Formula  Space group  System  Method  Remark  Result
Fe$_2$CoPt$_3$Ni$_2$  Pmm2  +1.5% biaxial strain in the (001) plane  EAM (force field)  -  volume 12.2 Å³/atom
Ag$_2$Cu$_3$Al$_3$  C2/m  -  PET-OMat-S (machine-learned potential)  -  volume 14.7 Å³/atom
orthorhombic tridymite (silica)  C222$_1$  -1% biaxial strain in the (001) plane  MACE-MPA-0 (machine-learned potential)  -  energy relative to the unstrained cell 0.578 meV/atom; mean in-plane stress, positive in tension -0.632 GPa
Zr3SiO8  R-3m  -  PBEsol  -  formation energy -3.16 eV/atom
ordered SnSr$_{0.5}$Ca$_{0.5}$Hf$_2$O$_6$  I4/mmm  -  LDA  doubtful  formation energy -3.15 eV/atom
Y2Sc2BN5  R3m  -  PBEsol  -  formation energy -1.19 eV/atom
Zr$_4$CN$_3$  Cmmm  -  PET-MAD-S 1.6 (machine-learned potential)  -  formation energy -1.80 eV/atom
PbZnSe$_2$  R3m  at 4.5 GPa  HSE06@PBE  -  calculated band gap 0.58 eV
ordered ZnS$_{0.5}$Se$_{0.5}$  P3m1  -  PBEsol+SOC  doubtful: it includes the strain energy of another functional's geometry  formation energy -0.71 eV/atom
HfZr$_2$RuN$_2$  Amm2  -  PBEsol  -  density 9.482 g/cm³; mean distance to the nearest neighbour 2.138 Å; lattice constant a 3.221 Å; lattice constant b 7.619 Å; lattice constant c 6.993 Å; mean distance from the Ru site to its 3 nearest neighbours 2.061 Å
ReMoS$_2$Te$_2$  P3m1  +0.8% biaxial strain in the (0001) plane  PBE+D3(BJ)  -  lattice constant a 3.302 Å; lattice constant c 12.77 Å; density 8.284 g/cm³; mean distance to the nearest neighbour 2.506 Å; shortest distance from S to its first shell of neighbours 2.366 Å; longest distance from S to its first shell of neighbours 2.414 Å
LaYNi$_{10}$  Pmmm  -  PBE  -  volume 13.9 Å³/atom
MgCu$_2$VO$_4$  P$\bar{6}$m2  -1.5% biaxial strain in the (0001) plane, other dimensions held  AM05+U  doubtful  density of states within about 0.2 eV of the Fermi level 0.105 states/eV per atom
Zn6SSe3Te2  P3m1  at 4.5 GPa  optB88-vdW  -  mean electron effective mass 0.11 m_e
LiZrPt$_2$  Fm$\bar{3}$m  -  PBEsol  -  density of states within about 0.2 eV of the Fermi level 0.474 states/eV per atom; mean Fermi velocity 7.508 10⁵ m/s
ordered Sn$_{0.2}$Si$_{0.8}$C  I$\bar{4}$m2  +3.6% shear strain between [100] and [001]  HSE06  -  calculated smallest direct gap 2.072 eV